Calculated properties

According to r2SCAN+rVV10//rev-vdW-DF2, scission of surface-bound Al(CH3)2Cl into surface-bound Al(CH3)Cl and CH3 on the Al/Ru termination of RuAl(110) (remark: the same calculation in rev-vdW-DF2 missed its lab check; it probably has a faster way to split; the slab's lower magnetic state isn't used) has an activation barrier from the adsorbed reactant of 0.11 eV and an energy of the transition state relative to the gas-phase reactant of -2.13 eV.
According to binary-encounter-Bethe (BEB) theory on G0W0 levels//ωB97X-D3(BJ), gaseous Si(OH)2 (name: dihydroxosilicon) (remark: not checked against measurements) has an electron-impact ionization rate coefficient (Maxwellian electrons, kT = 2 eV) of 1.9e-16 m³/s, an electron-impact ionization rate coefficient (Maxwellian electrons, kT = 3 eV) of 1.5e-15 m³/s, an electron-impact ionization rate coefficient (Maxwellian electrons, kT = 5 eV) of 9.4e-15 m³/s and an electron-impact ionization rate coefficient (Maxwellian electrons, kT = 10 eV) of 4.8e-14 m³/s.
According to HSE06 ΔSCF on r2SCAN geometries, Ca on Ga's site next to In on Ga's site in beta-Ga2O3 (C2/m) (charge -1, on the Ga site with 6 O at 1.94 to 2.07 Å, atom: Ca with 6 O at 2.16 to 2.33 Å, part of the defect) (remark: such values missed their lab check, which had only other elements) has a core-level Ca 2p binding-energy shift (relative to Ca on Ga's site at charge -1) of 0.04 eV.
According to LAK with a full core hole on r2SCAN geometries, the O atom (of those within 4 Å) whose 1s level changes most at an O vacancy (charge +2) in amorphous In-Ga oxide (In:Ga = 1:1) (remark: such values missed their lab check; a learned potential made the glass; some sites aren't minima in HSE06; some sites include a lasting rearrangement of the glass) has an onset of the O K-edge absorption (where the cross-section reaches 0.25 Mb, with 1 eV broadening, calibrated to ZnO's measured peak, mean over the 3 sites where it's bonded to 3 In) of 531.07 eV, an onset of the O K-edge absorption (where the cross-section reaches 0.25 Mb, with 1 eV broadening, calibrated to ZnO's measured peak, mean over the 9 sites where it's bonded to 3 In and 1 Ga) of 531.76 eV, an onset of the O K-edge absorption (where the cross-section reaches 0.25 Mb, with 1 eV broadening, calibrated to ZnO's measured peak, mean over the 3 sites where it's bonded to 4 In) of 531.50 eV, an onset of the O K-edge absorption (where the cross-section reaches 0.25 Mb, with 1 eV broadening, calibrated to ZnO's measured peak, mean over the 9 sites where it's bonded to 1 In and 2 Ga) of 532.25 eV, a centroid of the O K-edge absorption (over 528 to 548 eV, with 1 eV broadening, calibrated to ZnO's measured peak, mean over 38 sites) of 538.43 eV and a centroid of the O K-edge absorption (over 528 to 548 eV, with 1 eV broadening, calibrated to ZnO's measured peak, lowest of 38 sites) of 537.85 eV.
According to HSE06 ΔSCF on r2SCAN geometries, an O atom (neighbours Ga at 1.82 Å (which has 4 O), Ga at 1.95 Å (5 O), In at 2.12 Å (6 O)) in In-Ga-Zn oxide (amorphous, 1:3:6 metal atomic ratio) (pristine, quenched model 6) (remark: not checked against measurements; a learned potential made the glass) has a core-level O 1s binding-energy shift (relative to its element's mean in the defect-free film) of -0.25 eV.
According to r2SCAN+rVV10, the band of the O-H stretch of hydrogen-bonded OH bonded to Hf and Si (one mode per cell) at the reacting site before the step O-HfCl3* + H → O-HfCl2* + HCl (earlier: HfCl4 binds at O-H and loses Cl as HCl) on α-cristobalite SiO2(101) with 4.9 single silanols per nm² (1.6 nm² cell) (remark: not checked against measurements) has an infrared intensity (per cell, field normal to the surface) of 0.2 km/mol.
At the HSE06 on r2SCAN geometries level, an O atom (bonded to 3 In at 2.06 to 2.13 Å) in amorphous In2O3 (pristine, quenched model 7) (remark: such values missed their lab check; a learned potential made the glass) shows a quadrupole coupling C_Q of ¹⁷O of 2.32 MHz.
According to HSE06 on r2SCAN geometries, a Ga atom (bonded to 4 O at 1.81 to 1.87 Å) (the lower in coupling of 2 such) in In-Ga-Zn oxide (amorphous, 1:3:2 metal atomic ratio) (pristine, quenched model 8) (remark: such values missed their lab check; a learned potential made the glass) has a quadrupole coupling C_Q of ⁷¹Ga of -15.4 MHz.